Calculated properties

Formula  Symmetry  Case  Theory  Result
LiCd3  I4/mmm  wavelength: 300, thickness: 10  PBEsol, from the optical spectrum  plasma frequency of the conduction electrons 7.87 eV
NaNi2Bi2  P-3m1  no spin  DFT-r2SCAN  volume 21 Å³ per atom